At the LDA level, a neutral vacant Se site (VSe) (site 1 of 3) in monoclinic Pb$_5$SnSe$_3$Te$_3$ (Cm) (36-atom cell, from the pure elements) (remark: doubtful: it includes the strain energy of another functional's geometry) shows a formation energy of 2.4 eV. At the GGA-PBEsol level, a (001) slab of tetragonal Ti$_4$CrN$_5$ (I4/mmm) (10.4 Å film) (remark: not the ground state) shows a magnetic moment per atom of 0.2 μ_B/atom. At the HSE level, a (101) slab of tetragonal Rh$_5$AgIn$_4$ (P4/mmm) (9.4 Å film) (remark: doubtful: it includes the strain energy of another functional's geometry) shows an E$_{surf}$ of 1.9 J/m². According to GGA-PBEsol, Ga-site In (InGa) in tetragonal Ba$_2$GaBi$_5$ (I4mm) (1 in 4) (remark: doubtful) has a near-Fermi-level density of states (DOS, window half-width ≈ 0.4 eV) of 0.491 states/eV per atom. According to r²SCAN, a neutral Pd vacancy in Co2PdAl3 (P4/mmm) (24-atom cell) has a near-Fermi-level density of states (DOS, window half-width ≈ 0.4 eV) of 0.376 states/eV per atom. According to GGA-PBEsol, a (001) slab of Ta$_4$Au (about 11 Å thick ({110} on the underlying cubic axes), with Mo for the outermost Ta) has a vacuum work function of 4.5 eV. According to GGA-PBEsol, Al-site Ge (GeAl) in tetragonal Ir$_3$RhAl$_4$ (I4/mmm) (1 in 16) has a substitution energy of 2.2 eV. At the WC level, Ca substituting for Rb in Rb2HfF6 (P-3m1) (1 in 6) shows a total magnetization of the cell of 0.925 Bohr magnetons and a largest local magnetic moment (spin contribution) of 0.159 Bohr magnetons.